1. LiHg2GaTe4 (space group I-4): TASK calculated minimum direct band gap 1.347 eV
2. V6O (space group P-31m): DFT (PBEsol) wavenumber of the lowest-lying optical phonon at the Brillouin zone centre (negative if imaginary) -114.8 cm^-1
3. RhCu3Al4 (space group P4/mmm): MACE-MPA-0 (machine-learned potential) wavenumber of the lowest-lying optical phonon at the Brillouin zone centre (negative if imaginary) 84.46 cm^-1
4. TiZrSnS6 (space group R3): DFT (r2SCAN) (remark: doubtful: it includes the strain energy of another functional's geometry) ΔEf -1.21 eV atom⁻¹
5. ScFeGe (space group I4/mmm), opposite spins on successive (001) layers: DFT (r2SCAN) (remark: doubtful: it relaxed to a cell whose proportions differ from the given one's by over 8%) net magnetization 0.00 Bohr magnetons per atom
6. CdHgZn2S4 (space group Fmm2): DFT (PBEsol) energy relative to the I-4 ordering 10.66 meV/atom
7. SrTiO3 (space group Imma): GW (G₀W₀@HSE06) onset energy of strong light absorption (abs. coeff. 10/μm) 4.222 eV, reflectance R at λ = 589 nm 15.12 %, refractive index at 589 nm 2.273, extinction coefficient at 589 nm 0.000, refractive index at 193 nm 1.933, extinction coefficient at 193 nm 1.547; vs experimental value: SrTiO3 (Pm-3m): refractive index 2.41 (visible light)
8. ordered BaSe0.8Te0.2 (space group I4/m): DFT (PBEsol) bulk modulus 38 GPa